DFT results

Formula  Symmetry  measured  Method  Remark  ΔEf [eV/atom]
tetragonal Sr₅Sb₂OTe  P4/mmm, No. 123  -  HSE06  -  -1.7
Ru2ZnP  P4/mmm  -  vdW-DF2  -  0.0
monoclinic CuAg₄Sn  C2/m, No. 12  -  r2SCAN+rVV10  -  0.1
orthorhombic Hg₃MgSeTe₃  Pmm2, No. 25  -  LDA  doubtful: it includes the strain energy of another functional's geometry  -0.3
Li4SrAs2  R-3m  -  HSE06  doubtful: it includes the strain energy of another functional's geometry  -1.0
trigonal Sr₃Ga₃Ge₂SbO₁₄  P321, No. 150  -  r2SCAN  -  -2.4
orthorhombic Sr₂GaSi  Amm2, No. 38  -  r2SCAN  -  -0.5
Ag2WS4  I-42m  -  SG4  doubtful: it includes the strain energy of another functional's geometry  -0.2
ZrAgZn2  Fm-3m  -  PBEsol  -  -0.2
RbMgAsCl6  P312  -  PET-OMAD-S (machine-learned potential)  -  -1.4
Sn4S3Te  C2/m  -  WC  doubtful: it includes the strain energy of another functional's geometry  -0.4
orthorhombic Zr₂AuCu  Pmm2, No. 25  -  PBEsol  -  -0.3
tetragonal ScAuAg  I4mm, No. 107  -  PET-MAD-S 1.6 (machine-learned potential)  -  -0.6
tetragonal TiPdCu  I4mm, No. 107  -  LDA  doubtful: it includes the strain energy of another functional's geometry  -0.5
rhombohedral Si₃H₁₂GaN  R3m, No. 160  -  PBEsol+D3(BJ)  doubtful: it includes the strain energy of another functional's geometry  -0.1
monoclinic La₂AuCu  Pm, No. 6  -  SG4  -  -0.4
orthorhombic PdIrGe₂  Pmc2₁, No. 26  -  HSE06  -  -0.6
hexagonal BaAg₂Al₃  P6/mmm, No. 191  -  LDA  -  -0.3
tetragonal CePdGa₆  P4/mmm, No. 123  -  SevenNet-l3i5 (machine-learned potential)  -  -0.5
tetragonal SrPtZn  P4/nmm, No. 129  -  rMS-RPBEl  doubtful: it includes the strain energy of another functional's geometry  -0.6
monoclinic MnFeNi₁₀  C2/m, No. 12  -  r2SCAN  -  -0.1
orthorhombic KLiTa₂O₆  Pmm2, No. 25  -  PBEsol  -  -2.7
chalcopyrite ZnSnP2  I-42d  formation enthalpy -86.6 kJ/mol  PET-OMAD-S (machine-learned potential)  -  -0.2
CdHg2In3Sb3Se3  Cm  -  r2SCAN+rVV10  -  -0.3